Simulation summary

dehydrated amorphous SiO₂ with strained, exposed Si sites and 1.4 free OH/nm², C atom (bonded to 3 H and Al; one of 2 alike) of intact adsorbed AlMe2Cl, adsorbed at a surface density of 0.69 × 10¹⁴ per cm² by HSE06 ΔSCF on r²SCAN+rVV10 geometries (remark: its lab check passed, but had no case like this; one small patch, and a learned potential made the glass; the surface is metastable, as it has a lower form; at best metastable, as a reacted form is lower) → C 1s binding energy (referenced to the vacuum level of the adsorbate-free surface, calibrated to one measured line) 289.45 eV
pristine molybdenum (110) substrate, C atom (in C2H6Al; bonded to 3 H and Al) of the adsorbed product of the step AlMe3 → AlMe2* + Me*, adsorbed at a surface density of 0.89 × 10¹⁴ per cm² by PBEsol ΔSCF on r²SCAN+rVV10 geometries (remark: its lab check passed, but had no case like this; the product may have lower forms) → EB(C 1s) (EF = 0, calibrated to one experimental line) 283.41 eV
pristine ruthenium (0001) substrate, C atom (in C6H14NSi; bonded to 3 H and C; one of 4 alike) of reacted SiH3(NiPr2) (split into C6H14NSi (on Ru) and 3 × H (on Ru)), adsorbed at a surface density of 0.99 × 10¹⁴ per cm² by RPBE ΔSCF on r²SCAN+rVV10 geometries (remark: its lab check passed, but had no case like this; other products may be lower; the hole is probably overscreened in this small cell; a charge-transfer final state, so the main line may lie higher) → EB(C 1s) (EF = 0, calibrated to one experimental line) 284.66 eV
fluorinated monoclinic HfO2(-111), with 18.3 F per nm², C atom (bonded to 3 H and C; one of 2 alike) of intact adsorbed iPrOH, coverage 0.76 per nm² by HSE06 ΔSCF on r²SCAN+rVV10 geometries (remark: its lab check passed, but had no case like this; the surface is metastable, as it has a lower form; a bond of the surface opens) → C 1s binding energy (referenced to the vacuum level of the adsorbate-free surface, calibrated to one measured line) 291.08 eV